Computed values

compound; space group; functional; avg. Bader charge (Li) [e]; avg. Bader charge (Pd) [e]; avg. Bader charge (In) [e]
LiPdIn2; Fm-3m; r2SCAN; 0.86; -1.00; 0.07